When the stacking fault denoted (4,2) in Zhdanov's notation, lying in the (0001) plane of hexagonal SiC (silicon carbide) (space group P6_3mc) (4H polytype, stacking in Zhdanov notation, counted towards the silicon face) is calculated with PBEsol on r2SCAN geometries, the step in an electron's potential energy across the fault (going towards the cation face) is -0.125 eV.